AlVO4 (F-43m) by WC => calculated smallest direct gap 3.675 eV
Cs2Na2HgAs2 (R-3m) by HSE06 => calculated smallest direct gap 1.286 eV
cubic Cu₃N, +1.6% biaxial strain in the (110) plane by PBEsol+U => calculated smallest direct gap 1.663 eV; vs expt.: Cu3N (Pm-3m): smallest direct gap = 2.22 eV (film, deposited at N2 flow ratio 0.7, 5.0 Pa, Tauc plot)
WMo₂S₅Te (Cm, monoclinic) by SCAN+rVV10 => calculated smallest direct gap 1.675 eV
KPbTlBr6 (P312) by DD-r2SCANH => calculated smallest direct gap 3.483 eV
HgZnTe2 (P-4m2), -3% biaxial strain in the (001) plane by evGW@r2SCAN => calculated smallest direct gap 0.945 eV
Ba₄PbO₅ (I4, tetragonal) by evGW0@r2SCAN => calculated smallest direct gap 3.777 eV
VTaO₅ (C2/c, monoclinic) by PBEsol => calculated smallest direct gap 2.560 eV
BaInP (P3m1, trigonal), on the lattice of SrInP by MS2 => calculated smallest direct gap 0.660 eV
Li3MoO3F3 (R3), at 1.5 GPa by DD-r2SCANH => calculated smallest direct gap 7.669 eV
wolframite InTaO₄ (P2/c, monoclinic) by PBEsol => calculated smallest direct gap 3.838 eV
ordered Sc₀.₇₅In₀.₂₅N (I4/mmm, tetragonal) by evGW@r2SCAN => calculated smallest direct gap 2.067 eV